Computed values

Crystal; Space group; Case; Functional; Remark; ΔEf [eV]
Cd₃S₄SeZn₂; No. 8; neutral vacant sulfur site (site 2 of 4), relative to the pure elements, supercell of 30 atoms; SevenNet-l3i5 (machine-learned potential); -; 3.11
CTi₃Tl; No. 221; neutral vacant thallium site, relative to the pure elements, supercell of 35 atoms; PET-OMAD-S (machine-learned potential); -; 2.84
Sc2Ge2Te5; P-3m1; neutral O interstitial, 36-atom cell, from the pure elements; rev-vdW-DF2; doubtful; -0.77
AlInSb₂; No. 156; neutral indium self-interstitial, relative to the pure elements, supercell of 36 atoms; r2SCAN; doubtful; 1.76
RuRhAl; I4mm; neutral Rh-on-Ru antisite, 27-atom cell, from the pure elements; PBE; -; -0.67
S₂SnTa; No. 194; neutral vacant sulfur site, relative to the pure elements, supercell of 32 atoms; MACE-MPA-0 (machine-learned potential); -; 3.30
Al2O3; R3m; neutral O vacancy (site 2 of 3), 35-atom cell, O-rich; MACE-MPA-0 (machine-learned potential); -; 7.37
GaS (gallium(II) sulfide); No. 166; neutral vacant gallium site, S-rich chemical potentials, 64 atoms per supercell, biaxial ε∥ = +2.4% in (0001); r2SCAN; doubtful: it includes the strain energy of another functional's geometry; 1.19
BaCdFP; No. 129; neutral vacant cadmium site, relative to the pure elements, supercell of 32 atoms; PET-OMat-S (machine-learned potential); -; 1.85
α-titanium(III) chloride; -; neutral vacant titanium site, 32-atom supercell, Ti-rich conditions; PBE+D3(BJ); -; 2.66
GeN₄Si₂; No. 11; neutral vacant silicon site (site 2 of 2), relative to the pure elements, supercell of 28 atoms; PBE+D3(BJ); doubtful: it includes the strain energy of another functional's geometry; 11.42
Au5Sn; R32; neutral Sn-on-Au antisite (next to 9 Au and 3 Sn), 24-atom cell, Au-rich; r2SCAN; doubtful; 0.68
As₃PZr₂; No. 6; neutral vacant arsenic site (site 4 of 6), relative to the pure elements, supercell of 24 atoms; PBE; -; 2.36
WSiC2; R3m; neutral C vacancy (3-fold site), 28-atom cell, from the pure elements; r2SCAN; -; 1.21
rocksalt barium sulphide; -; neutral barium self-interstitial, 32-atom supercell, Ba-rich conditions; PBEsol; doubtful: it includes the strain energy of another functional's geometry; 2.95
C₂SiTi; No. 160; neutral titanium self-interstitial, relative to the pure elements, supercell of 28 atoms; RPBE; doubtful: it includes the strain energy of another functional's geometry; 1.89
AlInN₄Sc₂; No. 25; neutral vacant nitrogen site (site 1 of 4), relative to the pure elements, supercell of 32 atoms; PET-OMat-S (machine-learned potential); -; 2.05
TiMoN2; P-6m2; neutral Mo-on-Ti antisite, 36-atom cell, from the pure elements; PET-OMat-S (machine-learned potential); -; 2.08
cubic rubidium telluride; -; neutral vacant tellurium site, 24-atom supercell, Te-rich conditions; r²SCAN+rVV10; doubtful: it includes the strain energy of another functional's geometry; 4.09
CGaMo₂ MAX phase; No. 194; neutral molybdenum-on-gallium antisite, relative to the pure elements, supercell of 32 atoms; LDA; doubtful: it includes the strain energy of another functional's geometry; 1.79
Ge3Si3N8; R-3m; neutral Ge-on-Si antisite (4-fold site), 28-atom cell, from the pure elements; PBEsol; -; 2.00
α-LiNOSi; -; neutral oxygen self-interstitial, relative to the pure elements, supercell of 32 atoms; SevenNet-0 (machine-learned potential); -; 1.32
stishovite (silicon dioxide); No. 136; neutral interstitial fluorine atom, 24-atom supercell, O-rich conditions; SevenNet-0 (machine-learned potential); -; 3.84
NaSSbSe; No. 160; neutral antimony self-interstitial, relative to the pure elements, supercell of 28 atoms; PBE; doubtful; 2.57
CsCl-type cesium hydride; No. 221; neutral vacant hydrogen site, 32-atom supercell, H-rich conditions; PBE; -; 0.80
C₂MoSi; No. 156; neutral vacant molybdenum site (site 2 of 2), relative to the pure elements, supercell of 32 atoms; PBE; doubtful: it includes the strain energy of another functional's geometry; 3.35
SnGeS4; P3m1; neutral Sn vacancy, 24-atom cell, from the pure elements; SevenNet-0 (machine-learned potential); doubtful: it includes the strain energy of another functional's geometry; 2.77
GeSi₂Sn; No. 25; neutral tin-on-silicon antisite (next to 2 Si and 2 Sn), +2% biaxial strain in the (001) plane ({001} in the parent tetragonal cell), 32-atom supercell, referenced to the pure elements; LDA; -; 0.06
BaNbO₆SrZr; No. 216; neutral strontium-on-barium antisite, relative to the pure elements, supercell of 40 atoms; optB88-vdW; doubtful: it includes the strain energy of another functional's geometry; 0.11
Ge₂SiSn; No. 6; neutral interstitial lithium atom, relative to the pure elements, supercell of 24 atoms; AM05; doubtful: it includes the strain energy of another functional's geometry; -0.05
CaH₈Mg₃; No. 71; neutral vacant hydrogen site (next to 1 Ca, 1 H and 2 Mg), relative to the pure elements, supercell of 24 atoms; r2SCAN; -; 1.39
C₂Si₃; No. 166; neutral vacant carbon site (site 2 of 2), 40-atom supercell, Si-rich conditions; SevenNet-l3i5 (machine-learned potential); -; 2.21